Q: What does PET-OMat-S+D3(BJ) (machine-learned potential) give for the point defect Te$_{I}$ in iodargyrite (silver(I) iodide) (substituted fraction x = 1/18)?
A: The substitutional energy is 1.29 eV.

Task: estimate the PET-OMat-S (machine-learned potential) result for the point defect B$_{C}$ (site 5 of 5) in SnSi$_{4}$C$_{5}$ (No. 8) (substituted fraction x = 1/15).
Answer: substitutional energy 1.36 eV

Task: estimate the PET-OMAD-S (machine-learned potential) result for the point defect Lu$_{Y}$ in AlRu$_{3}$YSi (No. 187) (substituted fraction x = 1/6).
Answer: substitutional energy 0.40 eV

Task: estimate the rVV10 result for the point defect Br$_{S}$ (site 1 of 4) in PtZr$_{3}$S$_{4}$Te$_{4}$ (No. 6) (substituted fraction x = 1/8).
Answer: substitutional energy -0.07 eV

Q: What does PBE give for Cd substituting for In in Sc3In2N5 (C2/m) (1 in 6)?
A: The substitutional energy is 1.51 eV.

Q: What does SevenNet-0 (machine-learned potential) give for Si substituting for N (site 5 of 6) in GaAl5N6 (P3m1) (1 in 24)?
A: The substitutional energy is 6.58 eV.

Task: estimate the PBEsol result for the point defect Cu$_{Zn}$ in zinc(II) selenide (ZnSe) (substituted fraction x = 1/16).
Answer: substitutional energy 1.48 eV

Q: What does MACE-MPA-0 (machine-learned potential) give for the point defect As$_{Te}$ in Sn$_{2}$S$_{2}$SeTe (No. 156) (substituted fraction x = 1/4) (remark: doubtful: it includes the strain energy of another functional's geometry)?
A: The substitutional energy is 0.74 eV.